| compound | system | method | remark | result |
|---|---|---|---|---|
| O_i point defect near the interface of a-SiO₂ on a-InGaZnO₄ | 4.7 Å into the amorphous InGaZnO4 from interface 1, bonded to 1 Ga + 1 In + 1 O at charge +2, bonded to 2 Ga + 2 In at charge -2 | HSE06 | one site in one model; the glass itself may hold the carrier; includes a wider rearrangement of the stack; the defect moves or rebonds away from this site; not converged with the cell's size; this method missed its lab check | transition level above valence band of amorphous InGaZnO4 (0/-2) 1.94 eV; transition level below conduction band of amorphous InGaZnO4 (0/-2) 0.69 eV; transition level above valence band of amorphous SiO2 (0/-2) 2.29 eV; transition level below conduction band of amorphous SiO2 (0/-2) 5.18 eV |
| near-interface Zn_Al in an a-Al₂O₃/a-InGaZnO₄ stack | 2.0 Å into the amorphous Al2O3 from interface 2, at a site bonded to 4 O | HISS | one site in one model; a metastable level in HSE06; involves a charge at which the stack's own anions bond to each other; not converged with the cell's size; the same calculation in HSE06 missed its lab check | transition level above valence band of amorphous InGaZnO4 (+1/0) 1.59 eV |
| near-interface C_O in an a-HfO₂/a-InGaZnO₄ stack | 0.9 Å into the amorphous InGaZnO4 from interface 1 | HISS | one site in one model; one charge is only metastable; the glass itself may hold the carrier; includes a wider rearrangement of the stack; the same calculation in HSE06 missed its lab check | transition level above valence band of amorphous InGaZnO4 (+4/+2) 4.07 eV; transition level above valence band of amorphous InGaZnO4 (+2/0) 4.14 eV |